Crystal & Symmetry & Method & Remark & Highest-frequency Γ mode without LO–TO splitting [cm-1] \\
\hline
monoclinic Al4O4I3Br & Cm, no. 8 & r2SCAN+D3(BJ) & without LO-TO splitting & 690 \\